Task: estimate the ωB97X-D3(BJ) result for gaseous ZrCl4(SMe2)⁻ (doublet, anion of: tetrachloro(dimethyl sulfide)zirconium).
Answer: largest ∠Cl–Zr–S 170 °